DFT results

Q: What does r²SCAN give for Al₃Au₂Si₅ [P2₁/m]?
A: The energy of formation is -0.17 eV/atom.

Q: What does r²SCAN give for ReHfBa₂N₅ [Cmcm]?
A: The energy of formation is -1.20 eV/atom.

Q: What does r²SCAN give for Al21C2N [P321] (no spin)?
A: The density is 2.78 g/cm³, the cohesive energy is 4.08 eV/atom and the states at Fermi level is 0.283 per eV per atom.

Q: What does r²SCAN+rVV10 give for PdV₄ (110) [I4/m]?
A: The surface energy is 2.73 J/m2.

Task: estimate the r²SCAN result for ZnHfSr₂ [P4/nmm].
Answer: energy of formation -0.12 eV/atom

Task: estimate the r²SCAN result for chromium monogermanide [P2₁3].
Answer: shear modulus 71 GPa and Young's modulus 161 GPa

Task: estimate the r²SCAN result for Cr₄Si₃ [Cmcm].
Answer: density 5.39 g/cm³, energy above competing phases 215 meV/atom, cohesive energy 4.00 eV/atom and states at Fermi level 0.64 per eV per atom

Q: What does r²SCAN give for Zr₃O [Imma]?
A: The shear modulus is 82 GPa and the Young's modulus is 206 GPa.